| formula | symmetry | functional | Vzz at the Cl nucleus [×10²¹ V/m²] | η of the EFG at Cl | magnitude of e²qQ/h at the Cl site [MHz] | Cl NQR frequency ν_NQR (highest line) [MHz] |
|---|---|---|---|---|---|---|
| AgCdRhCl6 | P-31c | r²SCAN | 17.0 | 0.90 | 33.6 | 18.9 |